{"compound": "MgAu14In", "space_group": "Amm2", "method": "r2SCAN", "V/N [Å3/atom]": 17.8}